DFT results

When fluorine replacing oxygen paired with magnesium replacing zirconium (FO–MgZr) in monoclinic ZrO$_{2}$ (charge -1, on the O site with 3 Zr at 2.05 to 2.16 Å, atom: Mg with 6 O at 2.02 to 2.51 Å and 1 F at 2.17 Å, part of the defect) is calculated with PBEsol ΔSCF on r²SCAN geometries (remark: such values missed their lab check, which had only other elements; the frozen core may make Mg's shifts 10 to 20% too large), the ΔE$_{B}$(Mg 2p) relative to Mg_Zr (q = -2) is 0.38 eV. We ran r²SCAN ΔSCF on indium replacing hafnium paired with magnesium replacing hafnium (InHf–MgHf) in monoclinic HfO$_{2}$ in P2$_{1}$/c, #14 (charge -1, atom: Mg with 7 O at 2.03 to 2.31 Å, part of the defect) (remark: such values missed their lab check, which had only other elements; the frozen core may make Mg's shifts 10 to 20% too large) and found that its ΔE$_{B}$(Mg 2p) relative to Mg_Hf (q = -2) is 0.43 eV, its Mg 2p initial-state CLS vs. Mg_Hf (q = -2) is 0.43 eV and its final-state contribution to the Mg 2p core-level shift relative to Mg on the Hf site in charge state -2 is 0.00 eV.